Calculated properties

We ran r²SCAN on a Zn atom (bonded to 4 O; 3.98 Å from the defect) at an O vacancy holding two H (charge +2; as one H on metal and a hydroxyl; the missing O was bonded to 2 In and 1 Zn; nearest metals Zn at 1.9 Å, In at 2.0 Å, In at 2.0 Å, In at 3.2 Å and Zn at 3.9 Å) in amorphous In-Zn mixed oxide with a molar In-to-Zn ratio of 1:2 (remark: such values missed their lab check; a learned potential made the glass) and found that its ⁶⁷Zn NQCC (C_Q) is -17.6 MHz and its quadrupolar asymmetry parameter η_Q is 0.26.
When a Zn atom (bonded to 4 O at 1.91 to 2.07 Å) in amorphous InGaZnO4 quenched at 3 K/ps (quenched, defect-free, sample ID 6) is calculated with r²SCAN (remark: such values missed their lab check; a learned potential made the glass), the ⁶⁷Zn NQCC (C_Q) is -23.9 MHz and the quadrupolar asymmetry parameter η_Q is 0.46.
We ran r²SCAN on a Zn atom (bonded to 4 O; 2.86 Å from the defect) at interstitial H (charge -1; as H on metal; nearest metals Zn at 1.8 Å, Zn at 1.8 Å, Zn at 2.6 Å, Zn at 2.8 Å and Zn at 2.8 Å) in amorphous Ga-Zn mixed oxide with a molar Ga-to-Zn ratio of 1:5 (remark: such values missed their lab check; a learned potential made the glass; usually not the lowest form at this charge) and found that its ⁶⁷Zn NQCC (C_Q) is -17.0 MHz and its quadrupolar asymmetry parameter η_Q is 0.62.
We ran HSE06 on r²SCAN geometries on a Zn atom (bonded to 4 O; 3.85 Å from the defect) (the lower in coupling of 2 such) at two interstitial H from a split H2 (charge 0; as one H on metal and a hydroxyl; the metals nearest to either H are Zn at 1.6 Å, Zn at 2.4 Å, Zn at 2.5 Å, In at 2.6 Å and In at 2.7 Å) in amorphous In-Zn mixed oxide with a molar In-to-Zn ratio of 1:5 (remark: such values missed their lab check; a learned potential made the glass; includes a lasting rearrangement of the glass) and found that its ⁶⁷Zn NQCC (C_Q) is 19.7 MHz.
When a Zn atom (bonded to 4 O; 3.86 Å from the defect) at an O vacancy holding one H (charge -1; as H on metal; the missing O was bonded to 1 In and 3 Zn; nearest metals Zn at 1.9 Å, Zn at 2.0 Å, Zn at 2.1 Å, In at 2.2 Å and Zn at 3.1 Å) in amorphous In-Zn oxide (In:Zn = 1:3) is calculated with HSE06 on r²SCAN geometries (remark: such values missed their lab check; a learned potential made the glass; it may ionize in a larger cell; metals trap two of the electrons, and in HSE06 such forms are almost never as stable as charge +1), the ⁶⁷Zn NQCC (C_Q) is 20.2 MHz.